PBEsol on HSE06 geometries predicts that an iron substitutional on zinc in wurtzite ZnO (charge +1, spin 5/2, about C3v symmetry, nucleus: Zn with 4 O at 1.95 to 2.03 Å, 3.26 Å from the atom with the most spin, mean of 9 alike) has a CQ(⁶⁷Zn) of 11.1 MHz and an atomic spin population (Voronoi partitioning) of 0.011 electrons.